Calculated properties

Calculations on ordered Sn₀.₄Ge₀.₆Se₀.₂Te₀.₈ [R3m] with HSE06 yield a theoretical lowest direct band-gap energy E_dir of 0.739 eV. Calculations on Ag4SSe [P4mm] with r2SCAN+D3(BJ) yield a theoretical lowest direct band-gap energy E_dir of 1.735 eV. With r2SCAN, we obtain for SrMgInZn [R3m] (at the lattice parameters of SrMgAgZn) a theoretical E_g of 0.00 eV. With PBEsol, we obtain for Ba₂Ca₂GaSn [P-1] a speed of sound (longitudinal, polycrystalline) of 3.000 km/s, a S-wave velocity of the polycrystalline material of 1.705 km/s and a Θ_D (elastic) of 171.6 K.